Hf2V2C3N (Pmmm) was studied in MS1, where its DOS near EF (about ±0.4 eV) equals 0.509 states/eV per atom. Within PET-MAD-S 1.6+D3(BJ) (machine-learned potential), Bi1 F1 S1 (P63mc, no. 186) is found to have a cell volume per atom of 21.4 Å^3/atom. Within HSE, a neutral P antisite on the Pt site (site 3 of 3) in In2 P1 Pt8 (P4/mmm, no. 123) (supercell size: 33 atoms) is found to have a DOS near EF (about ±0.4 eV) of 0.229 states/eV per atom. A neutral Ge vacancy defect in Ge1 Ir1 Ti1 (Pnma, no. 62) (24-atom supercell, referenced to the pure elements) was studied in HSE (remark: doubtful: it includes the strain energy of another functional's geometry), where its ΔEf equals 2.22 eV. Within GGA-PBEsol, a (10-10)-oriented surface of Fe (P6/mmm, no. 191) (7.8 Å slab) (remark: doubtful) is found to have a DOS near EF (about ±0.2 eV) of 1.616 states/eV per atom, a spin polarisation in the vicinity of the Fermi level of -3.56 % and a max. atomic spin moment ms of 2.435 μ_B. Al at the Si position (site 3 of 3) in Ga1 Ir3 Si4 Y2 (C222, no. 21) (site fraction 1/12) was studied in HSE, where its ΔE_sub equals 0.27 eV. Within MACE-MPA-0 (machine-learned potential), Ag2 Ge1 Hg1 S2 Te2 (C2, no. 5) is found to have a G_VRH of 10.98 GPa, a VRH-averaged elastic modulus E of 29.97 GPa, an isotropic Poisson ratio (VRH) of 0.365, a longitudinal sound velocity vl (polycrystalline) of 2.949 km/s, a transverse acoustic velocity vT in polycrystalline form of 1.361 km/s and a Debye temperature ΘD from the average sound velocity of 149.8 K. Within r²SCAN, Mg substituting for Sc in ScAs (P63/mmc) (1 in 16) is found to have a DOS near EF (about ±0.4 eV) of 0.137 states/eV per atom.